Q: What does r2SCAN give for Fe$_2$Mn$_3$Ge$_3$ (No. 193)?
A: The theoretical density is 7.49 g cm⁻³, the ΔE vs. competing phases is 15 meV atom⁻¹, the atomization energy per atom is 3.97 eV per atom and the Fermi-level density of states is 0.44 per eV per atom.

Task: estimate the HSE06 result for Ca$_2$NaCl$_5$ (No. 63).
Answer: theoretical E$_g$ 6.60 eV

Q: What does derived from the RPA on the spins' coupling (on r2SCAN+U's orbitals) give for BiNiO$_5$As (No. 2) (remark: too small to rank the orders)?
A: The ΔE$_{RPA}$ = E(FM) − E(lowest antiparallel order) is 2.7 meV per magnetic atom.

Q: What does r2SCAN give for Mg$_2$BaS$_3$ (No. 63)?
A: The E$_{form}$ is -1.73 eV per atom.

Q: What does r2SCAN+rVV10 give for In$_3$LiAs$_2$S$_2$ (No. 115)?
A: The net magnetic moment μ is 0.00 μB per atom.

Task: estimate the HSE06 result for MgHg2Cd2Te5 (I-4m2).
Answer: theoretical E$_g$ 1.05 eV

Q: What does r2SCAN give for cubic PbZrO3 (Pm-3m)?
A: The modulus of elasticity in shear is 85 GPa and the elastic modulus (E) is 219 GPa.

Task: estimate the HSE06 result for CuAsSe (Pbcn).
Answer: theoretical E$_g$ 0.63 eV